Calculated properties

formula; symmetry; case; theory; intragrain lattice thermal conductivity along a for a grain size of 100 nm [W/(m K)]; b-axis κph within one 100 nm crystallite [W/(m K)]; c-axis lattice thermal conductivity of a single 100 nm grain [W/(m K)]
scheelite EuVO4; -; at 300 K; DFT-r2SCAN; 4.6; 4.6; 3.7
ZnSeO3; #14; at 300 K; DFT-r2SCAN; 2.2; 1.7; 2.1
Sr3Ga2N4; C2/c; at 300 K; DFT-r2SCAN; 2.8; 2.7; 2.8
Y3MoO6; R-3; at 300 K; r2SCAN+U; 8.1; 8.1; 6.6